Computed values

[PBE0-D3(BJ)] gas-phase reaction Ti(NMe2)4 + H2S → Ti(NMe2)3(SH) + HNMe2: size of the imaginary frequency along the reaction coordinate at the transition state = 780 cm^-1, d(S-H) of the breaking bond in the transition state = 1.600 Å, d(Ti-N) of the breaking bond in the transition state = 2.036 Å, r‡(N···H), forming = 1.346 Å, r‡(Ti···S), forming = 3.824 Å